When Sr2MnGaTe5 in Cmc21 is calculated with r2SCAN+rVV10, the average frequency weighted by the Sr partial VDOS is 99 cm-1, the average frequency weighted by the Mn partial VDOS is 146 cm-1, the average frequency weighted by the Ga partial VDOS is 161 cm-1 and the average frequency weighted by the Te partial VDOS is 92 cm-1.